Computed values

orthorhombic Hf$_{2}$Zr (Cmcm, orthorhombic) by DFT-r2SCAN -> average interband contribution to Im(ε) in the 800–2500 nm range 35
tetragonal LaMgZnGe$_{2}$ (I-4m2, tetragonal) by DFT-r2SCAN -> average interband contribution to Im(ε) in the 800–2500 nm range 21
orthorhombic BaRhGa$_{4}$ (Pmma, orthorhombic) by DFT-r2SCAN -> average interband contribution to Im(ε) in the 800–2500 nm range 27
orthorhombic Cr$_{2}$MnRu (Pmmm, orthorhombic) by DFT-r2SCAN -> average interband contribution to Im(ε) in the 800–2500 nm range 32
tetragonal Mg$_{2}$Pd$_{3}$ (P4/mmm, tetragonal) by DFT-r2SCAN -> average interband contribution to Im(ε) in the 800–2500 nm range 28
Mg3Pd2Pt (P-3m1) by DFT-r2SCAN -> average interband contribution to Im(ε) in the 800–2500 nm range 24
tetragonal Cu$_{2}$AuZn (P4/mmm, tetragonal) by DFT-r2SCAN -> average interband contribution to Im(ε) in the 800–2500 nm range 18
Hf3TiN (C2/m) by DFT-r2SCAN -> average interband contribution to Im(ε) in the 800–2500 nm range 28
LaCuGe3 (P2/m) by DFT-r2SCAN -> average interband contribution to Im(ε) in the 800–2500 nm range 40
Y2Ni4GeSb3 (P-4m2) by DFT-r2SCAN -> average interband contribution to Im(ε) in the 800–2500 nm range 26
orthorhombic Cu$_{7}$Ag (Cmmm, orthorhombic) by DFT-r2SCAN -> average interband contribution to Im(ε) in the 800–2500 nm range 4.2
trigonal Ba$_{6}$RhPdIn (P312, trigonal) by DFT-r2SCAN -> average interband contribution to Im(ε) in the 800–2500 nm range 23